Computed values

compound; space group; case; functional; remark; energy of formation [eV/atom]; experimental value
WMoS2Te2; Cm; sheet, 1 layer; LDA; doubtful: it includes the strain energy of another functional's geometry; -0.58; -
alpha-titanium tribromide; -; isolated sheet, 1 ML; r²SCAN; doubtful: it includes the strain energy of another functional's geometry; -1.56; -
Ta₃CN₂; Imm2; -; PET-OMAD-S (machine-learned potential); -; -0.98; -
Y₂PtZn; P4/mmm; -; PET-OMat-S (machine-learned potential); -; -0.82; -
In2Al3As5; Imm2; -; PBE+D3; doubtful: it includes the strain energy of another functional's geometry; -0.40; -
HfSn₃S₄Se₄; Pm; -; PBE+D3(BJ); -; -0.68; -
Al3Ge; P63/mmc; -; MACE-MPA-0 (machine-learned potential); -; 0.11; -
Pb₂CGe; R3m; -; GGA-PBEsol; -; 1.03; -
NbWO₄; Cm; isolated sheet, 1 ML; PBE+D3(BJ); -; -2.02; -
YTaBr7Cl; P1; -; LDA; -; -1.63; -
Ga₅PAs₄; R3m; -; PET-OMat-S (machine-learned potential); -; -0.34; -
CdZnW₂O₈; P2; -; MS2; doubtful: it includes the strain energy of another functional's geometry; -1.85; -
HfSnSe2Te2; Pm; -; LDA; doubtful: it includes the strain energy of another functional's geometry; -0.61; -
Ti₃SnSi₄S₁₆; I-4m2; -; PBE+D3(BJ); -; -0.79; -
Sc₆Se₃Te₂S₄; -; isolated sheet; GGA-PBEsol; -; -1.61; -
SnGe3; Fmm2; -; PET-OMAD-S (machine-learned potential); -; 0.12; -
lithium nitrate (LiNO₃); R-3c; -; GGA-PBEsol; -; -1.10; formation enthalpy -483.1 kJ/mol (298 K)
NbWMo₂S₈; Pmm2; -; PET-MAD-S 1.6 (machine-learned potential); doubtful: it includes the strain energy of another functional's geometry; -1.03; -
Tl₂AgTiF₆; Fm-3m; -; RPBE; doubtful: it includes the strain energy of another functional's geometry; -2.32; -
Sn2PtS3Se3; Cm; sheet, 1 layer; PET-OMat-S (machine-learned potential); doubtful: it includes the strain energy of another functional's geometry; -0.37; -
LiCdPtSn; F-43m; -; WC; doubtful: it includes the strain energy of another functional's geometry; -0.50; -
InSe; Pnnm; -; optB86b-vdW; doubtful: it includes the strain energy of another functional's geometry; -0.47; InSe (phase not stated): formation enthalpy -118 kJ/mol (298.15 K)
HfBr4; P2/c; -; rev-vdW-DF2; -; -1.67; HfBr4 (Pa-3): formation enthalpy -767.3 kJ/mol (298.15 K)
Na₃TaNb₂O₉; Amm2; -; revTPSS; doubtful: it includes the strain energy of another functional's geometry; -2.41; -
In4ScAlAs6; P3m1; -; GGA-PBEsol; doubtful; -0.32; -
WAlN₂; Cm; -; PET-OMat-S (machine-learned potential); -; -0.57; -
CaIrS₃; Cmcm; -; SevenNet-l3i5 (machine-learned potential); -; -0.88; -
TiWO₄; Pc; -; SCAN; doubtful: it includes the strain energy of another functional's geometry; -2.57; -
AuCuSn₂; P3m1; -; GGA-PBE; -; -0.12; -
Ag₁₀P₂S₈ICl₃; Cm; -; MACE-MPA-0 (machine-learned potential); -; -0.28; -
GaAl₄Sb₅; Imm2; -; PET-OMAD-S (machine-learned potential); -; -0.12; -
PdPtTe2; C2/m; -; PET-OMAD-S (machine-learned potential); -; -0.27; -